AlOs (Pm-3m, no. 221), Cl_i defect, lowest-energy site, Cl coordinated by 2 Al and 4 Os, Cl from HCl with H2 as by-product | PBEsol on rescaled r2SCAN geometries (remark: not checked against measurements) | E_sol (no ZPE) 6.58 eV | impurity solution energy after r2SCAN zero-point correction 6.60 eV
titanium nitride (TiN) (Fm-3m, no. 225), B bound to the N vacancy, B adjacent to 6 Ti, counting the cost of creating the vacancy, α-rhombohedral boron as B source, pure N as sink for the removed atom | r2SCAN (remark: not checked against measurements) | E_sol (no ZPE) 2.57 eV
SiN:H (amorphous, H content 20 at.%, model Si44N62H26), one CO molecule, most favorable site in one cell, center to nearest glass atom 2.99 Å before insertion, shortest contact after insertion 2.55 Å for C–H | r2SCAN on r2SCAN+rVV10 geometries (remark: not checked against measurements; the glass is a bond-switching model; for the intact gas, which may also react with the glass) | solution energy (relative to the free gas, negative if bound) -0.21 eV
Nb2N (P-31m), Ni on N's site, the lowest of the inequivalent sites, rich limits set by the pure elements or spontaneous vacancies, ignoring other compounds | RPBE on r2SCAN geometries (remark: not checked against measurements) | Ni impurity formation energy in the Nb-rich limit, referenced to bulk Ni 2.25 eV | Ni impurity formation energy in the N-rich limit, referenced to bulk Ni 4.69 eV